Computed values

| Formula | Space group | System | Method | Remark | E_f [eV/atom] | measured |
|---|---|---|---|---|---|---|
| Y4S3O3 | Pnc2, orthorhombic | - | r2SCAN meta-GGA | - | -2.96 | - |
| Zr2GeSiO8 | Pm, monoclinic | - | DFT (PBEsol) | - | -2.76 | - |
| WMoO6 | P4mm, tetragonal | - | SCAN | - | -2.19 | - |
| D019 Ti3Sn | P6_3/mmc, hexagonal | - | PET-MAD-S 1.6 (machine-learned potential) | - | -0.33 | - |
| InGaAl2PN3 | Pm, monoclinic | - | DFT-LDA | doubtful: it includes the strain energy of another functional's geometry | -0.73 | - |
| Sb2STe2 | R3m, rhombohedral | - | PW91 | doubtful: it includes the strain energy of another functional's geometry | -0.12 | - |
| Sn3GeO8 | I-42m | - | MACE-MPA-0+D3(BJ) (machine-learned potential) | - | -1.81 | - |
| GaAlSb2 | Cm | - | DFT-LDA | doubtful: it includes the strain energy of another functional's geometry | -0.13 | - |
| GaAl2N3 | Pm, monoclinic | - | DFT-LDA | doubtful: it includes the strain energy of another functional's geometry | -1.43 | - |
| BN | P-6m2, hexagonal | - | rev-vdW-DF2 | - | -1.37 | BN (phase not stated): formation enthalpy -250.5 kJ/mol, or -1.298 eV/atom (298 K) |
| Al4PSbAs2 | Pm, monoclinic | - | PET-OMAD-S (machine-learned potential) | - | -0.36 | - |
| K4AgAuAs2 | C2/m | - | DFT (PBEsol) | - | -0.43 | - |
| GaAl4Sb5 | Imm2, orthorhombic | - | r2SCAN+D3(BJ) | doubtful: it includes the strain energy of another functional's geometry | -0.23 | - |
| SnPtS2Se2 | Pm | - | vdW-DF-cx | doubtful: it includes the strain energy of another functional's geometry | -0.46 | - |
| Ba2HgBi2 | Ibam, orthorhombic | - | PBE+D3 | - | -0.73 | - |
| SnSi2CGe2 | Cm, monoclinic | - | rSCAN | doubtful: it includes the strain energy of another functional's geometry | 0.36 | - |
| MoSeTe | R3m, rhombohedral | isolated sheet, 1 ML | PBE+rVV10L | doubtful: it includes the strain energy of another functional's geometry | -0.37 | - |
| cubic K2PtBr6 | Fm-3m | - | PET-MAD-S 1.6 (machine-learned potential) | - | -1.29 | formation enthalpy -1040 kJ/mol (single crystal, 298 K) |
| Ta2WPtSi2Ge2 | Pm, monoclinic | - | PET-OMat-S (machine-learned potential) | - | -0.07 | - |
| cadmoselite (CdSe) | - | - | DFT (PBEsol) | - | -0.56 | formation enthalpy -136 kJ/mol |
| Si4SnGe3 | Pm, monoclinic | - | DFT (PBEsol) | - | 0.08 | - |
| Cd2ZnSSe2 | I-4m2, tetragonal | - | r2SCAN meta-GGA | - | -0.80 | - |
| IrPtGeSi | Pmn21 | - | DFT-LDA | doubtful: it includes the strain energy of another functional's geometry | -0.57 | - |
| RhCo | Amm2, orthorhombic | - | DFT (PBE) | doubtful: it includes the strain energy of another functional's geometry | 0.09 | - |